{"compound": "CdPb6STe6", "space_group": "R3m, no. 160", "method": "r²SCAN", "electron effective mass [m_e]": 0.18}
{"compound": "Al7P4As3", "space_group": "R3, no. 146", "method": "r²SCAN+SOC", "electron effective mass [m_e]": 0.32}
{"compound": "Al4N3P", "space_group": "Pm, no. 6", "method": "LDA", "electron effective mass [m_e]": 0.26}
{"compound": "CdAg2I4", "space_group": "P-42m, no. 111", "method": "GGA-PBEsol", "electron effective mass [m_e]": 0.22}
{"compound": "CaAgAsS4", "space_group": "I-4, no. 82", "method": "AM05", "electron effective mass [m_e]": 0.36}
{"compound": "ScIn2Ga2N5", "space_group": "Imm2", "method": "GGA-PBEsol", "electron effective mass [m_e]": 0.14}
{"compound": "CdPb4Te3Se2", "space_group": "C2/m, no. 12", "method": "HSE06", "electron effective mass [m_e]": 0.18}
{"compound": "MgBaSrPAs", "space_group": "Cmc2_1, no. 36", "method": "GGA-PBEsol", "electron effective mass [m_e]": 0.45}
{"compound": "Tl2LaAcSeS3", "space_group": "Pm, no. 6", "method": "r²SCAN", "remark": "doubtful", "electron effective mass [m_e]": 0.97}
{"compound": "AgBGeO4", "space_group": "I-4, no. 82", "method": "GGA-PBEsol", "electron effective mass [m_e]": 0.38}
{"compound": "Pb2Cd2SSe3", "space_group": "Pm", "method": "rev-vdW-DF2", "remark": "doubtful", "electron effective mass [m_e]": 0.20}
{"compound": "Ge2As2O", "space_group": "Cmc2_1, no. 36", "method": "r²SCAN", "electron effective mass [m_e]": 0.34}